| compound | symmetry | functional | compression modulus [GPa] |
|---|---|---|---|
| trigonal Br7 Li7 Mg1 Mn6 S7 | P3 | r2SCAN+U+rVV10 | 39 |
| CsLiMg3Co8Si16O40F8 | C2 | r2SCAN+U+rVV10 | 53 |